At the hybrid DFT (HSE06) level, the (010) surface of La2CoAg [P21/m] (6.7 Å film) shows a calculated band gap of 0.00 eV.

At the HISS level, a tetragonal Ti4Nb3(110) slab [I4/mmm] (6.9 Å film) shows a calculated band gap of 0.00 eV.

According to rev-vdW-DF2, triclinic Ge23Se [P1] (middle pair) (remark: doubtful: it includes the strain energy of another functional's geometry) has an interaction energy of the pair (negative for attraction) of -0.149 eV.

According to DFT (LDA), a NbMn2 Laves phase(10-10) slab (4.1 Å film) (remark: doubtful) has a work function of 3.92 eV.

According to DFT (r2SCAN), a neutral As-on-In antisite (site 3 of 4) in In8P7As [Pmmm] (32-atom cell) has a density of states within about 0.4 eV of the Fermi level of 0.402 states/eV per atom.

According to DFT (PBEsol), a Ruddlesden–Popper dipotassium nickel tetrafluoride(001) slab (19.4 Å film) (remark: not the ground state) has an electron affinity of 3.23 eV.

At the LDA+U level, a PbSb2O6-type manganese(II) antimonate(11-20) slab (7.8 Å film) shows a largest spin moment on one atom of 4.654 μB.

At the hybrid DFT (HSE06) level, a monoclinic Fe5Pt4Pd(110) slab [P2/m] (6.9 Å film) shows a density of states within about 0.2 eV of the Fermi level of 0.286 states/eV per atom, a spin polarisation near the Fermi level of -10.83 % and a largest spin moment on one atom of 3.543 μB.

At the RS-DDH level, substitutional S on the O site (S_O) in orthorhombic FrHO [Cmc21] (12.5% S) shows a calculated widest gap near the Fermi level of 4.244 eV and a calculated gap between filled and empty levels of 4.244 eV.

According to GAM, a neutral Cu-on-Nb antisite (Cu_Nb) (14-fold site) in tetragonal Nb3Ru4Cu [I4/mmm] (32-atom cell) has a density of states within about 0.4 eV of the Fermi level of 0.516 states/eV per atom.

At the HSE12+SOC level, a nanosheet of monoclinic SnPt3S4Se4 [Cm] (2 layers) (remark: doubtful) shows an electron affinity of 4.84 eV.

According to PET-MAD-S 1.6 (machine-learned potential), hexagonal ScPdSi [P-6m2] has a shear modulus (Hill average) of 58.21 GPa, a Young's modulus (Hill average) of 149.6 GPa, an elastic constant C11 of 234.4 GPa, an elastic constant C12 of 109.4 GPa, an elastic constant C13 of 76.39 GPa and an elastic constant C33 of 123.7 GPa.

According to DFT (r2SCAN), a (010) surface slab of Cs4PtO4 (about 13 Å thick (on the ordered crystal's own axes), with S for the outermost O) has an ionization energy of 3.70 eV.

According to rSCAN, a rhombohedral Y2Ga2Se(11-20) slab [R-3m] (6.1 Å film) (remark: doubtful: it includes the strain energy of another functional's geometry) has a surface energy of 1.23 J/m2.

According to r2SCAN+D3(BJ)-ATM, a sheet of GeBiTe3 [P-31m] (3 layers) has a calculated band gap of 0.85 eV.

According to PET-OMat-S (machine-learned potential), Al substituting for Mg (13-fold site) in Mg6CoSn2 [P-62m] (1 in 18) has a substitution energy of 0.21 eV.